{"compound": "Pd3AuCd4", "space_group": "#123", "method": "DFT-r2SCAN", "cell volume per atom [Å³ per atom]": 17.4}
{"compound": "Zr2Ta3B3N2", "space_group": "#63", "method": "DFT-PBE", "net spin moment [Bohr magnetons per atom]": 0.00}
{"compound": "RbMnF5", "space_group": "#123", "method": "DFT-HSE06", "lowering of the HSE06 energy gap when all spins are set parallel [eV]": 0.88, "HSE06 electronic gap with all magnetic moments aligned parallel [eV]": 2.93}
{"compound": "Sillén-type BaBiO2Br", "method": "r2SCAN+rVV10", "ρ [g/cm³]": 6.71, "signed distance to the hull of all other phases (positive above) [meV per atom]": -76, "cohesion energy [eV/atom]": 4.58}